* Y₄Ru₇Ge₆ (Im3̄m, no. 229): r2SCAN first-neighbor distance r(Ru–Ge) 2.58 Å, first-neighbor distance r(Y–Ru) 2.95 Å
* Co5Ni2 (C2/m): r2SCAN 44 component of the elastic stiffness tensor in Voigt notation 144 GPa, 55 component of the elastic stiffness tensor in Voigt notation 83.5 GPa, 66 component of the elastic stiffness tensor in Voigt notation 156 GPa, 15 component of the elastic stiffness tensor in Voigt notation -61.5 GPa, 25 component of the elastic stiffness tensor in Voigt notation 9.9 GPa, 35 component of the elastic stiffness tensor in Voigt notation 55.2 GPa
* Sc₃AgN (Imma, no. 74): r2SCAN unscreened Drude plasma energy 2.50 eV, minimum unscreened plasma energy over polarizations 2.28 eV, energy of the lowest-lying plasmon 12.42 eV, solar absorptance of an opaque sample 56 %, daylight transmission at 10 nm thickness 35 %, spectral extent of optical hyperbolicity 0.00 eV
* Cu₃(SeO₃)₂F₂ (C2/m, no. 12): r2SCAN+rVV10 logarithmic volume derivative of the magnetic moment 0.01, bulk modulus of elasticity 50.5 GPa